Simulation summary

At the transition-state theory on r2SCAN+rVV10 level, the reaction Si-C + NH3 → Si-NH2 + H-C of one molecule with one Si-C bond in SiCO glass without hydrogen (carbon content 9 at.%, represented by Si42C10O64) (one site selected for low TS energy, d(Si–C) = 1.94 Å, attacked Si with 3 O and 1 C neighbors, leaving C with 4 Si, ∠Si–C–Si = 106°, 110°, 114° from the attacked bond) (remark: not checked against measurements; the glass is a bond-switching model; no tunnelling or back reaction) shows a decadic logarithm of the kinetic prefactor in s⁻¹ with the zero-point vibrational term at 25 °C of 13.8, a log10 of the reaction rate constant k in s⁻¹ at 400 °C, starting from the molecular precursor state beside the bond of 5.6, a decadic logarithm of the rate in s⁻¹, normalised per bond, with the dissolved molecules in equilibrium with 1 bar of gas at 400 °C of 2.4, a decadic logarithm of the kinetic prefactor in s⁻¹ with the zero-point vibrational term at 400 °C of 12.9, a log10 of the reaction rate constant k in s⁻¹ at 900 °C, starting from the molecular precursor state beside the bond of 8.4 and a decadic logarithm of the rate in s⁻¹, normalised per bond, with the dissolved molecules in equilibrium with 1 bar of gas at 900 °C of 3.3.
According to transition-state theory on r2SCAN+rVV10, the reaction Si-O + HF → Si-F + H-O of one molecule with one Si-O bond in non-crystalline SiOCN with 11 atom % H (represented by Si40O40N18C10H14) (one representative bond, r = 1.63 Å, attacked atom Si (neighbors O ×2, N ×1, C ×1), leaving atom O (neighbors Si ×2, bond angle 126°)) (remark: not checked against measurements; the glass is a bond-switching model; the attacked bond doesn't fully break; no tunnelling or back reaction) has a decadic logarithm of the kinetic prefactor in s⁻¹ with the zero-point vibrational term at 25 °C of 13.3, a log10 of the reaction rate constant k in s⁻¹ at 400 °C, starting from the molecular precursor state beside the bond of -1.7, a decadic logarithm of the rate in s⁻¹, normalised per bond, with the dissolved molecules in equilibrium with 1 bar of gas at 400 °C of -3.0, a decadic logarithm of the kinetic prefactor in s⁻¹ with the zero-point vibrational term at 400 °C of 12.6, a log10 of the reaction rate constant k in s⁻¹ at 900 °C, starting from the molecular precursor state beside the bond of 4.2 and a decadic logarithm of the rate in s⁻¹, normalised per bond, with the dissolved molecules in equilibrium with 1 bar of gas at 900 °C of 0.6.
According to transition-state theory on r2SCAN+rVV10, the reaction B-O + NH3 → B-NH2 + H-O of one molecule with one B-O bond in BPSG (Si28B6P4O75 model, Si:B:P = 14:3:2) (B–O scission at a site chosen as representative, 1.37 Å bond, target B bound to 3 O, leaving-group O shared by 1 B and 1 Si with a bridging angle of 138°) (remark: not checked against measurements; the glass is a bond-switching model; no tunnelling or back reaction) has a decadic logarithm of the kinetic prefactor in s⁻¹ with the zero-point vibrational term at 25 °C of 15.5, a log10 of the reaction rate constant k in s⁻¹ at 400 °C, starting from the molecular precursor state beside the bond of 2.1, a decadic logarithm of the rate in s⁻¹, normalised per bond, with the dissolved molecules in equilibrium with 1 bar of gas at 400 °C of -2.1, a decadic logarithm of the kinetic prefactor in s⁻¹ with the zero-point vibrational term at 400 °C of 14.3, a log10 of the reaction rate constant k in s⁻¹ at 900 °C, starting from the molecular precursor state beside the bond of 7.0 and a decadic logarithm of the rate in s⁻¹, normalised per bond, with the dissolved molecules in equilibrium with 1 bar of gas at 900 °C of 1.0.
At the transition-state theory on r2SCAN+rVV10 level, the reaction Si-O + HCl → Si-Cl + H-O of one molecule with one Si-O bond in porous organosilica glass (SiCOH) with Me/Si = 2/3 (simulation cell: Si27C18O45H54) (cleavage of one 1.63 Å bond chosen for a low-lying product, between an attacked Si bonded to 3 O and 1 C and a leaving O bridging 2 Si at an angle of 151°) (remark: not checked against measurements; the glass is a bond-switching model; rough, as the saddle's unstable mode wasn't resolved; no tunnelling or back reaction) shows a decadic logarithm of the kinetic prefactor in s⁻¹ with the zero-point vibrational term at 25 °C of 10.6, a log10 of the reaction rate constant k in s⁻¹ at 400 °C, starting from the molecular precursor state beside the bond of 1.7, a decadic logarithm of the rate in s⁻¹, normalised per bond, with the dissolved molecules in equilibrium with 1 bar of gas at 400 °C of -2.6, a decadic logarithm of the kinetic prefactor in s⁻¹ with the zero-point vibrational term at 400 °C of 11.1, a log10 of the reaction rate constant k in s⁻¹ at 900 °C, starting from the molecular precursor state beside the bond of 5.9 and a decadic logarithm of the rate in s⁻¹, normalised per bond, with the dissolved molecules in equilibrium with 1 bar of gas at 900 °C of 0.8.
According to transition-state theory on r2SCAN+rVV10, the reaction Si-O + H2O → Si-OH + H-O of one molecule with one Si-O bond in borosilicate glass (Si30B8O72 model, Si:B = 15:4) (attack at the Si of one SiO4 unit, 1.62 Å bond taken as typical, leaving O shared by 2 Si with a bridging angle of 136°) (remark: not checked against measurements; the glass is a bond-switching model; the highest of 2 saddles; rough, as the saddle's unstable mode wasn't resolved; no tunnelling or back reaction) has a decadic logarithm of the kinetic prefactor in s⁻¹ with the zero-point vibrational term at 25 °C of 12.6, a log10 of the reaction rate constant k in s⁻¹ at 400 °C, starting from the molecular precursor state beside the bond of 2.5, a decadic logarithm of the rate in s⁻¹, normalised per bond, with the dissolved molecules in equilibrium with 1 bar of gas at 400 °C of -5.0, a decadic logarithm of the kinetic prefactor in s⁻¹ with the zero-point vibrational term at 400 °C of 12.4, a log10 of the reaction rate constant k in s⁻¹ at 900 °C, starting from the molecular precursor state beside the bond of 6.6 and a decadic logarithm of the rate in s⁻¹, normalised per bond, with the dissolved molecules in equilibrium with 1 bar of gas at 900 °C of -0.6.
At the transition-state theory on r2SCAN+rVV10 level, the reaction Si-O + H2O → Si-OH + H-O of one molecule with one Si-O bond in non-crystalline SiO2 (attack at the Si of one SiO4 unit, 1.63 Å bond taken as typical, leaving O shared by 2 Si with a bridging angle of 126°) (remark: not checked against measurements; a learned potential made the glass; no tunnelling or back reaction) shows a decadic logarithm of the kinetic prefactor in s⁻¹ with the zero-point vibrational term at 900 °C of 12.3.
At the transition-state theory on r2SCAN+rVV10 level, the reaction Si-N + H2S → Si-SH + H-N of one molecule with one Si-N bond in non-crystalline Si3N4 (attack at the Si of one SiN4 unit, 1.65 Å bond taken as typical, leaving N shared by 2 Si with a bridging angle of 129°) (remark: not checked against measurements; a learned potential made the glass; other bonds change too; the highest of 2 saddles; the attacked bond doesn't fully break; the search may have missed a lower form; no tunnelling or back reaction) shows a decadic logarithm of the kinetic prefactor in s⁻¹ with the zero-point vibrational term at 900 °C of 12.7.
At the transition-state theory on r2SCAN+rVV10 level, the reaction P-O + HF → P-F + H-O of one molecule with one P-O bond in phosphorus-doped oxide (PSG) with 1 P per 8 Si (Si32P4O74 cell) (attack at the P of one PO4 unit, 1.59 Å bond picked for low final-state energy, leaving O shared by 2 P with a bridging angle of 132°) (remark: not checked against measurements; the glass is a bond-switching model; other bonds change too; the highest of 2 saddles; the H passes by way of another atom; rough, as the saddle's unstable mode wasn't resolved; a higher saddle may lie on the way; no tunnelling or back reaction) shows a decadic logarithm of the kinetic prefactor in s⁻¹ with the zero-point vibrational term at 900 °C of 11.6.
At the transition-state theory on r2SCAN+rVV10 level, the reaction Si-Si + H2O → Si-OH + H-Si of one molecule with one Si-Si bond in silicon-rich hydrogenated amorphous silicon nitride (SiN:H) with 13% H (modelled as Si52N56H16) (at one 2.5 Å bond picked as typical, with the attacked Si bonded to 3 N and 1 Si, and the leaving Si to 3 N and 1 Si at angles of 81°, 109° and 133° to the bond) (remark: not checked against measurements; the glass is a bond-switching model; the attacked bond doesn't fully break; no tunnelling or back reaction) shows a decadic logarithm of the kinetic prefactor in s⁻¹ with the zero-point vibrational term at 900 °C of 11.9.
According to transition-state theory on r2SCAN+rVV10, the reaction Si-Si + NH3 → Si-NH2 + H-Si of one molecule with one Si-Si bond in H12Si108 model of a-Si:H with 10% H (at one representative 2.33 Å bond, attacked Si coordinated to 4 Si, leaving Si coordinated to 4 Si at 98°, 99° and 102° to that bond) (remark: not checked against measurements; a learned potential made the glass; other bonds change too; no tunnelling or back reaction) has a decadic logarithm of the kinetic prefactor in s⁻¹ with the zero-point vibrational term at 25 °C of 14.3, a log10 of the reaction rate constant k in s⁻¹ at 400 °C, starting from the molecular precursor state beside the bond of -23.9, a decadic logarithm of the kinetic prefactor in s⁻¹ with the zero-point vibrational term at 400 °C of 12.7, a log10 of the reaction rate constant k in s⁻¹ at 900 °C, starting from the molecular precursor state beside the bond of -8.8 and a decadic logarithm of the kinetic prefactor in s⁻¹ with the zero-point vibrational term at 900 °C of 12.2.
At the transition-state theory on r2SCAN+rVV10 level, the reaction Si-CH3 + H2 → Si-H + CH4 of one molecule with one Si-CH3 bond in hydrogenated amorphous silicon carbide (SiC:H) with 42% H (modelled as Si40C44H60) (at one 1.89 Å bond picked for a low transition state, with the attacked Si bonded to 3 C and 1 Si, and the leaving C to 3 H and 1 Si at angles of 107°, 107° and 119° to the bond) (remark: not checked against measurements; the glass is a bond-switching model; other bonds change too; no tunnelling or back reaction) shows a decadic logarithm of the kinetic prefactor in s⁻¹ with the zero-point vibrational term at 25 °C of 13.2, a log10 of the reaction rate constant k in s⁻¹ at 400 °C, starting from the molecular precursor state beside the bond of -4.5, a decadic logarithm of the rate in s⁻¹, normalised per bond, with the dissolved molecules in equilibrium with 1 bar of gas at 400 °C of -13.2, a decadic logarithm of the kinetic prefactor in s⁻¹ with the zero-point vibrational term at 400 °C of 12.7, a log10 of the reaction rate constant k in s⁻¹ at 900 °C, starting from the molecular precursor state beside the bond of 2.6 and a decadic logarithm of the rate in s⁻¹, normalised per bond, with the dissolved molecules in equilibrium with 1 bar of gas at 900 °C of -4.7.
At the transition-state theory on r2SCAN+rVV10 level, the reaction Si-O + HF → Si-F + H-O of one molecule with one Si-O bond in 7 at.% F-doped silica glass (SiOF) modeled as Si36F8O68 (attack at the Si of one SiO4 unit, 1.62 Å bond taken as typical, leaving O shared by 2 Si with a bridging angle of 142°) (remark: not checked against measurements; the glass is a bond-switching model; no tunnelling or back reaction) shows a decadic logarithm of the kinetic prefactor in s⁻¹ with the zero-point vibrational term at 25 °C of 12.6, a log10 of the reaction rate constant k in s⁻¹ at 400 °C, starting from the molecular precursor state beside the bond of 1.2, a decadic logarithm of the rate in s⁻¹, normalised per bond, with the dissolved molecules in equilibrium with 1 bar of gas at 400 °C of -1.4, a decadic logarithm of the kinetic prefactor in s⁻¹ with the zero-point vibrational term at 400 °C of 11.8, a log10 of the reaction rate constant k in s⁻¹ at 900 °C, starting from the molecular precursor state beside the bond of 5.4 and a decadic logarithm of the rate in s⁻¹, normalised per bond, with the dissolved molecules in equilibrium with 1 bar of gas at 900 °C of 1.5.
According to transition-state theory on r2SCAN+rVV10, the reaction Si-CH3 + HF → Si-F + CH4 of one molecule with one Si-CH3 bond in hydrogenated a-SiCN containing 39 atom % H (Si36N22C28H54 supercell) (for one 1.85 Å Si–C bond selected for low product energy, attacked Si coordinated by 2 N and 2 C, leaving C by 3 H and 1 Si, at 108°, 110° and 114° to the breaking bond) (remark: not checked against measurements; the glass is a bond-switching model; the highest of 2 saddles; no tunnelling or back reaction) has a decadic logarithm of the kinetic prefactor in s⁻¹ with the zero-point vibrational term at 25 °C of 13.1, a log10 of the reaction rate constant k in s⁻¹ at 400 °C, starting from the molecular precursor state beside the bond of -0.9, a decadic logarithm of the rate in s⁻¹, normalised per bond, with the dissolved molecules in equilibrium with 1 bar of gas at 400 °C of -7.2, a decadic logarithm of the kinetic prefactor in s⁻¹ with the zero-point vibrational term at 400 °C of 12.7, a log10 of the reaction rate constant k in s⁻¹ at 900 °C, starting from the molecular precursor state beside the bond of 4.8 and a decadic logarithm of the rate in s⁻¹, normalised per bond, with the dissolved molecules in equilibrium with 1 bar of gas at 900 °C of -1.7.
At the transition-state theory on r2SCAN+rVV10 level, the reaction Si-N + HF → Si-F + H-N of one molecule with one Si-N bond in non-crystalline Si2N2O (N bound to 3 Si is displaced from Si with 2 O and 2 N ligands, at a single representative 1.75 Å bond forming Si–N–Si angles of 131° and 132°) (remark: not checked against measurements; a learned potential made the glass; rough, as the saddle's unstable mode wasn't resolved; no tunnelling or back reaction) shows a decadic logarithm of the kinetic prefactor in s⁻¹ with the zero-point vibrational term at 25 °C of 12.6, a log10 of the reaction rate constant k in s⁻¹ at 400 °C, starting from the molecular precursor state beside the bond of 0.0, a decadic logarithm of the rate in s⁻¹, normalised per bond, with the dissolved molecules in equilibrium with 1 bar of gas at 400 °C of -4.3, a decadic logarithm of the kinetic prefactor in s⁻¹ with the zero-point vibrational term at 400 °C of 12.1, a log10 of the reaction rate constant k in s⁻¹ at 900 °C, starting from the molecular precursor state beside the bond of 5.0 and a decadic logarithm of the rate in s⁻¹, normalised per bond, with the dissolved molecules in equilibrium with 1 bar of gas at 900 °C of -0.3.
According to transition-state theory on r2SCAN+rVV10, the reaction Si-H + H2 → Si-H + H2 of one molecule with one Si-H bond in a-SiN:H with 20 at.% H (Si44N62H26 model) (one site selected for low final-state energy, d(Si–H) = 1.47 Å, attacked Si with 1 H and 3 N neighbors, leaving H with 1 Si) (remark: not checked against measurements; the glass is a bond-switching model; other bonds change too; no tunnelling or back reaction) has a decadic logarithm of the kinetic prefactor in s⁻¹ with the zero-point vibrational term at 900 °C of 9.5.
At the transition-state theory on r2SCAN+rVV10 level, the reaction Si-O + HF → Si-F + H-O of one molecule with one Si-O bond in Si40O70 model of amorphous SiOₓ with x = 1.75 (one scissile bond of 1.63 Å selected for a low-lying transition state, with 4 O around the target Si and 2 Si around the leaving O, whose other bond is at 119° to it) (remark: not checked against measurements; the glass is a bond-switching model; the attacked bond doesn't fully break; no tunnelling or back reaction) shows a decadic logarithm of the kinetic prefactor in s⁻¹ with the zero-point vibrational term at 25 °C of 13.9, a log10 of the reaction rate constant k in s⁻¹ at 400 °C, starting from the molecular precursor state beside the bond of 7.3, a decadic logarithm of the rate in s⁻¹, normalised per bond, with the dissolved molecules in equilibrium with 1 bar of gas at 400 °C of 2.7, a decadic logarithm of the kinetic prefactor in s⁻¹ with the zero-point vibrational term at 400 °C of 13.1, a log10 of the reaction rate constant k in s⁻¹ at 900 °C, starting from the molecular precursor state beside the bond of 9.5 and a decadic logarithm of the rate in s⁻¹, normalised per bond, with the dissolved molecules in equilibrium with 1 bar of gas at 900 °C of 3.9.
According to transition-state theory on r2SCAN+rVV10, the reaction Si-N + HF → Si-F + H-N of one molecule with one Si-N bond in amorphous Si4O5N2 (at one 1.62 Å bond picked for a low transition state, with the attacked Si bonded to 4 N, and the leaving N to 2 Si at an angle of 142° to the bond) (remark: not checked against measurements; a learned potential made the glass; the attacked bond doesn't fully break; no tunnelling or back reaction) has a decadic logarithm of the kinetic prefactor in s⁻¹ with the zero-point vibrational term at 25 °C of 13.6, a log10 of the reaction rate constant k in s⁻¹ at 400 °C, starting from the molecular precursor state beside the bond of 11.0, a decadic logarithm of the rate in s⁻¹, normalised per bond, with the dissolved molecules in equilibrium with 1 bar of gas at 400 °C of 8.2, a decadic logarithm of the kinetic prefactor in s⁻¹ with the zero-point vibrational term at 400 °C of 12.9, a log10 of the reaction rate constant k in s⁻¹ at 900 °C, starting from the molecular precursor state beside the bond of 11.6 and a decadic logarithm of the rate in s⁻¹, normalised per bond, with the dissolved molecules in equilibrium with 1 bar of gas at 900 °C of 7.2.
According to transition-state theory on r2SCAN+rVV10, the reaction Si-O + H2O → Si-OH + H-O of one molecule with one Si-O bond in methylated silica glass (SiCOH) with equal numbers of methyl groups and Si atoms (simulation cell Si22C22O33H66) (attack on Si bonded to 3 O and 1 C, cleaving one typical 1.63 Å bond to O that bridges 2 Si at 130°) (remark: not checked against measurements; the glass is a bond-switching model; no tunnelling or back reaction) has a decadic logarithm of the kinetic prefactor in s⁻¹ with the zero-point vibrational term at 25 °C of 13.0, a log10 of the reaction rate constant k in s⁻¹ at 400 °C, starting from the molecular precursor state beside the bond of -0.3, a decadic logarithm of the rate in s⁻¹, normalised per bond, with the dissolved molecules in equilibrium with 1 bar of gas at 400 °C of -4.0, a decadic logarithm of the kinetic prefactor in s⁻¹ with the zero-point vibrational term at 400 °C of 12.0, a log10 of the reaction rate constant k in s⁻¹ at 900 °C, starting from the molecular precursor state beside the bond of 4.6 and a decadic logarithm of the rate in s⁻¹, normalised per bond, with the dissolved molecules in equilibrium with 1 bar of gas at 900 °C of -0.1.
At the transition-state theory on r2SCAN+rVV10 level, the reaction C=C + HF → C(F)-CH of one molecule with one C=C bond in a-C:H network whose H atomic fraction is 36% (represented by C96H54) (at one 1.34 Å bond picked as typical, with the attacked C bonded to 3 C, and the double bond's other C to 1 H and 2 C at angles of 118° and 118° to the bond) (remark: not checked against measurements; the glass is a bond-switching model; no tunnelling or back reaction) shows a decadic logarithm of the kinetic prefactor in s⁻¹ with the zero-point vibrational term at 900 °C of 13.5.
According to transition-state theory on r2SCAN+rVV10, the reaction Si-O + NH3 → Si-NH2 + H-O of one molecule with one Si-O bond in Si32C16O48H32 model of organosilicate glass (SiCOH) in which one bridge in four is CH2 (attack at the Si of one SiO4 unit, 1.62 Å bond taken as typical, leaving O shared by 2 Si with a bridging angle of 144°) (remark: not checked against measurements; the glass is a bond-switching model; no tunnelling or back reaction) has a decadic logarithm of the kinetic prefactor in s⁻¹ with the zero-point vibrational term at 900 °C of 11.1.
According to transition-state theory on r2SCAN+rVV10, the reaction Si-O + H2O → Si-OH + H-O of one molecule with one Si-O bond in non-crystalline HfSiO4 (attack at the Si of one SiO4 unit, 1.68 Å bond picked for low final-state energy, leaving O shared by 2 Si with a bridging angle of 130°) (remark: not checked against measurements; a learned potential made the glass; other bonds change too; includes the molecule's move from another atom, where it may react more easily; no tunnelling or back reaction) has a decadic logarithm of the kinetic prefactor in s⁻¹ with the zero-point vibrational term at 25 °C of 14.4, a decadic logarithm of the kinetic prefactor in s⁻¹ with the zero-point vibrational term at 400 °C of 13.3 and a decadic logarithm of the kinetic prefactor in s⁻¹ with the zero-point vibrational term at 900 °C of 13.0.
According to transition-state theory on r2SCAN+rVV10, the reaction Hf-O + NH3 → Hf-NH2 + H-O of one molecule with one Hf-O bond in non-crystalline HfO2 (at one representative 2.2 Å Hf–O bond, attacked Hf coordinated by 6 O, leaving O by 4 Hf at 99°, 102° and 105° to that bond) (remark: not checked against measurements; a learned potential made the glass; other bonds change too; includes the molecule's move from another atom, where it may react more easily; the attacked bond doesn't fully break; no tunnelling or back reaction) has a decadic logarithm of the kinetic prefactor in s⁻¹ with the zero-point vibrational term at 25 °C of 14.9, a decadic logarithm of the kinetic prefactor in s⁻¹ with the zero-point vibrational term at 400 °C of 13.8 and a decadic logarithm of the kinetic prefactor in s⁻¹ with the zero-point vibrational term at 900 °C of 13.5.
According to transition-state theory on r2SCAN+rVV10, the reaction Si-O + H2 → Si-H + H-O of one molecule with one Si-O bond in amorphous SiO2 (OH/Si = 1/6, modeled as Si36O75H6) (one scissile bond of 1.64 Å selected for a low-lying transition state, with 4 O around the target Si and 2 Si around the leaving O, whose other bond is at 120° to it) (remark: not checked against measurements; the glass is a bond-switching model; no tunnelling or back reaction) has a decadic logarithm of the kinetic prefactor in s⁻¹ with the zero-point vibrational term at 900 °C of 10.1.
According to transition-state theory on r2SCAN+rVV10, the reaction Si-C + H2O → Si-OH + H-C of one molecule with one Si-C bond in non-crystalline SiBCN with 8 atom % H (represented by Si28B24N54C8H10) (attack on Si bonded to 2 N and 2 C, cleaving one typical 1.81 Å bond to C that carries 2 B and 2 Si, at 81°, 104° and 132° to that bond) (remark: not checked against measurements; the glass is a bond-switching model; other bonds change too; the attacked bond doesn't fully break; no tunnelling or back reaction) has a decadic logarithm of the kinetic prefactor in s⁻¹ with the zero-point vibrational term at 25 °C of 13.3, a decadic logarithm of the kinetic prefactor in s⁻¹ with the zero-point vibrational term at 400 °C of 12.3 and a decadic logarithm of the kinetic prefactor in s⁻¹ with the zero-point vibrational term at 900 °C of 12.0.
According to transition-state theory on r2SCAN+rVV10, the reaction Ga-O + H2 → Ga-H + H-O of one molecule with one Ga-O bond in non-crystalline InGaZnO4 (at a single typical bond 2.01 Å long, where the attacked gallium has 5 Ga–O bonds and the leaving oxygen has 2 O–Ga and 2 O–Zn bonds, the reacting one at 89°, 106° and 126° to the others) (remark: not checked against measurements; a learned potential made the glass; other bonds change too; reducing the cations instead may be far more favourable; no tunnelling or back reaction) has a decadic logarithm of the kinetic prefactor in s⁻¹ with the zero-point vibrational term at 25 °C of 13.3, a decadic logarithm of the kinetic prefactor in s⁻¹ with the zero-point vibrational term at 400 °C of 13.1 and a decadic logarithm of the kinetic prefactor in s⁻¹ with the zero-point vibrational term at 900 °C of 13.0.
At the transition-state theory on r2SCAN+rVV10 level, the reaction Hf-O + H2O → Hf-OH + H-O of one molecule with one Hf-O bond in non-crystalline Hf2Si2O5N2 (attack at the Hf of one HfO6 unit, 1.96 Å bond picked for low final-state energy, leaving O shared by 2 Hf with a bridging angle of 147°) (remark: not checked against measurements; a learned potential made the glass; other bonds change too; the attacked bond doesn't fully break; no tunnelling or back reaction) shows a decadic logarithm of the kinetic prefactor in s⁻¹ with the zero-point vibrational term at 25 °C of 14.4, a decadic logarithm of the kinetic prefactor in s⁻¹ with the zero-point vibrational term at 400 °C of 13.5 and a decadic logarithm of the kinetic prefactor in s⁻¹ with the zero-point vibrational term at 900 °C of 13.3.